Calculated properties

Formula & Symmetry & System & Theory & Remark & Result \\
\hline
H$_2$S on OH/H-terminated Ge(100)-(2×1), one of each per dimer, with the OH groups all on one side of the dimer row & - & coverage 0.78 per nm², intact & rev-vdW-DF2//r2SCAN+rVV10 & not checked against measurements & energy of adsorption, negative when adsorption is favorable -0.44 eV \\
gas-phase dissociative electron attachment e⁻ + SeMe(iPr) → SeMe + iPr⁻ & - & - & r2SCAN-D4//ωB97X-D3(BJ) & not checked against measurements & thermochemical threshold at 0 K 2.71 eV \\
polar orthorhombic (Pca21) HfO2 with Gd on 6.25% of the cation sites and compensating vacancies on 1.56% of the O sites & - & stress-free, one quasi-random Hf30Gd2O63 cell, lowest unconstrained path found for polarization reversal in 32 formula units & r2SCAN+rVV10 & not checked against measurements & barrier height for polarization switching 49.3 meV per formula unit \\
NiCl$_2$(AsH$_3$)(g) dissociating to NiCl$_2$(g) and AsH$_3$(g) & - & - & r2SCAN-D4//ωB97X-D3(BJ) & not checked against measurements & BDE at 0 K 0.67 eV \\
free-standing (010) slab of polar orthorhombic (Pca21) Hf$_{0.5}$Zr$_{0.5}$O$_2$ with 6 cation layers & - & polar axis c, Hf and Zr in alternate planes, with 1 HF taken up on each face per 27 Å² cell & r2SCAN+rVV10 & not checked against measurements; sensitive to the arrangement of H; the k-mesh can miss a band edge & ionisation potential averaged over the two faces 8.21 eV; electron affinity referenced to the mean vacuum level of the two surfaces 3.75 eV; calculated VBM–CBM gap (counting any surface states) 4.47 eV \\
adsorbate-free Co (0001) facet & - & C atom (in C4H10Al; bonded to 2 H, C and Al; C-C 1.53 Å, C-Al 2.03 Å) of reacted AlEt3 (split into C4H10Al (on Co) and C2H5 (on Co)), coverage 1.19 per nm² & RPBE ΔSCF on r2SCAN+rVV10 geometries & its lab check passed, but had no case like this; other products may be lower & C 1s BE (vs. E$_F$, one-point calibration to experiment) 283.28 eV \\
CH2CHO adsorbed on Ru(0001) & - & - & rev-vdW-DF2 & this method missed its lab check & formation energy taking CH$_4$(g), H$_2$O(g) and H$_2$(g) as reference states 1.45 eV \\
the gas-phase protolysis WO2Cl2 + N2H4 → WO2(NH2NH)Cl + HCl & - & - & transition-state theory with Eckart tunneling on ωB97M-V//ωB97X-D3(BJ) & this method missed its lab check on rates & base-10 logarithm of the limiting high-pressure rate constant k$_∞$ in cm³ molecule⁻¹ s⁻¹ at 100 °C -16.7; base-10 logarithm of the limiting high-pressure rate constant k$_∞$ in cm³ molecule⁻¹ s⁻¹ at 200 °C -16.2; base-10 logarithm of the limiting high-pressure rate constant k$_∞$ in cm³ molecule⁻¹ s⁻¹ at 300 °C -15.9; base-10 logarithm of the limiting high-pressure rate constant k$_∞$ in cm³ molecule⁻¹ s⁻¹ at 400 °C -15.7 \\
AlMo$_3$ & Pm$\bar{3}$n, cubic & Mg substitutional on Al & RPBE & not checked against measurements & formation energy relative to the most stable Mg site in the extreme Mo-rich limit, where a native defect has zero formation energy 0.00 eV; formation energy relative to the most stable Mg site in the extreme Al-rich limit, where a native defect has zero formation energy 0.78 eV; relative formation energy of Mg (most stable site = 0) at chemical potentials midway between the two limits 0.00 eV \\
InGaZnO$_4$ in the amorphous state & - & O atom (bonded to 2 In, 1 Ga and 1 Zn; 3.36 Å from the defect) at an O vacancy (charge 0; the missing O was bonded to 2 In and 1 Zn; nearest metals In at 1.8 Å, In at 1.8 Å, Zn at 2.9 Å, Zn at 3.4 Å and Ga at 3.6 Å) & LAK on r2SCAN geometries & such values missed their lab check; a learned potential made the glass & ¹⁷O quadrupolar coupling constant C_Q 2.38 MHz \\
TiC & Fm$\bar{3}$m, cubic & random distribution of carbon vacancies, 2.9 per 100 lattice sites, or 6% of the C sites & LDA on PBEsol geometries & - & g(E$_F$), electronic density of states per atom at the Fermi level 0.17 states/(eV atom) \\
HI adsorbed on Si-terminated IrSi(011) (axes b < a < c) & - & - & rev-vdW-DF2 & this method missed its lab check on binding energies; some starts fell apart, so it may be short-lived & harmonic free energy of adsorption at 10 Pa and 200 °C 0.63 eV; harmonic free energy of adsorption at 10 Pa and 300 °C 0.84 eV; harmonic free energy of adsorption at 10 Pa and 400 °C 1.06 eV \\
YAl$_2$ & Fd$\bar{3}$m, cubic & interstitial Al & RPBE + defect scattering theory & not checked against measurements; a host atom left its site as it relaxed & specific residual resistivity (dilute limit) 35.0 μΩ cm per at.% \\
Ni & Fm$\bar{3}$m, cubic & O$_\text{i}$ migration, ferromagnetic, at the highest saddle for diffusion in three dimensions, O next to 4 Ni & RPBE & - & Bader charge on O -0.96 e; volume of the O atom's Bader basin 8.0 Å³; O magnetic moment 0.16 Bohr magnetons; defect-induced change in the total magnetic moment -0.4 Bohr magnetons \\
the gas-phase dissociation CH3CHF⁺ → CH3CH⁺ (rearranged) + F & - & parent molecule: 1-fluoroethyl radical & ωB97M-V//ωB97X-D3(BJ) & not checked against measurements & reaction energy for dissociation at 0 K 4.66 eV \\
ZrO$_2$ in the tetragonal P42/nmc structure with Mg replacing 6.25% of the cations, charge-balanced by vacancies on 3.12% of the O sites & - & stress-free, one quasi-random Zr30Mg2O62 cell & GGA-PBEsol & the same calculation in r2SCAN+rVV10 missed its lab check & ΔE vs. Pca2_1 -14.6 meV per formula unit \\